Computed values

cubic ZrBaO3 (Pm-3m), neutral vacant Ba site (Va_Ba), 35-atom supercell
functional: DFT (PBEsol)
net spin moment of the cell: 2 μB
largest spin moment on one atom: 0.120 μB

Mo-Mn-Al compound Mo3MnAl2 (P4mm)
functional: DFT (PBEsol)
formation energy: -0.1 eV per atom

ordered W0.5Mo0.5 (Amm2)
functional: DFT (PBE)
density of states within about 0.4 eV of the Fermi level: 0.562 states/eV per atom

B33 ZrNi (Cmcm), (010) surface, 10.0 Å film
functional: DFT (LDA)
density of states within about 0.2 eV of the Fermi level: 0.935 states/eV per atom

rutile SnO2 (P4_2/mnm), neutral vacant O site (Va_O), Sn-rich limit, 24-atom supercell
functional: SevenNet-l3i5 (machine-learned potential)
formation energy: 1.8 eV

hafnium tungsten oxide HfWO4 (Pmmm), (010) slab, d_slab = 10.3 Å
functional: WC
work function: 3.3 eV

vanadium niobium tantalum carbide V2NbTa2C5 (Immm), (010) slab, d_slab = 4.4 Å
functional: rev-vdW-DF2
work function: 3.9 eV

Si6C3SnGe2 (Cm), (010) slab, d_slab = 5.4 Å
functional: r2SCAN+SOC
density of states within about 0.2 eV of the Fermi level: 0.398 states/eV per atom

ordered Hf0.5Zr0.5Se2 (R-3m), (11-20) slab, d_slab = 7.5 Å
functional: MACE-MPA-0 (machine-learned potential)
surface energy: 0.4 J/m²

fcc Cu, (001) slab, d_slab = 3.6 Å
functional: DFT (PBEsol)
surface energy: 1.8 J/m²
experimental value: Cu (Fm-3m): mean surface energy 1.65 J/m²

strontium copper arsenide SrCu2As2 (I4/mmm), (101) slab, d_slab = 7.7 Å
functional: DFT (PBEsol)
density of states within about 0.2 eV of the Fermi level: 0.368 states/eV per atom

ThGeSe (I4/mmm), neutral interstitial O (O_i), 30-atom supercell
functional: DFT (PBEsol)
density of states within about 0.4 eV of the Fermi level: 0.204 states/eV per atom